DFT results

CuPt-ordered In₀.₅Ga₀.₅As, under biaxial strain of +2% in the (0001) plane
functional: PBE+D3(BJ)
wavenumber of the lowest-lying optical phonon at the Brillouin zone centre (negative if imaginary): 46.57 cm⁻¹